Calculated properties

crystal  symmetry  theory  formation energy per atom [eV/atom]
NbULiO6  P2_1/c  r2SCAN  -3.00
Y2ZnIn2  C2/m  r2SCAN  -0.57
ZrMg5Sc2  I4/mmm  r2SCAN  0.01
KTeOF3  P2_1  r2SCAN  -2.21
NpSc2K2S6  C2/m  r2SCAN+rVV10  -2.00
YRh5InAs2  P4/mmm  r2SCAN  -0.69
NiLi5Si2O8  C2  r2SCAN+U  -2.42
In2AuPtLa  P4/nmm  r2SCAN  -0.80
Bi7Sn2In12  P-6  r2SCAN+rVV10  0.08
In2Mg4Ac  R-3m  r2SCAN  -0.32
CrCm6Si2S14  P3  r2SCAN  -1.79
NpBiRb2S4  P2/m  r2SCAN+rVV10  -1.43
Pd8LaCaB2  P6/mmm  r2SCAN  -0.59
Ni5Ba2Ge3  Ibam  r2SCAN  -0.29
TcHICl6  P1  r2SCAN+rVV10  -0.74
La2AsP  R-3m  r2SCAN+rVV10  -1.82
LaPI  C2/m  r2SCAN+rVV10  -1.55
In3ZnTi12  P4/mmm  r2SCAN  -0.17
GaPd2Sr3  Pnma  r2SCAN  -0.57
InAu2Ca5  I4/mcm  r2SCAN  -0.67
GaAuLa  Imm2  r2SCAN  -0.91
InMgLaGe2  P3m1  r2SCAN  -0.62
C18H14FNO4  P2_1  r2SCAN+rVV10  -0.25
InBi2  P21/m  r2SCAN+rVV10  0.03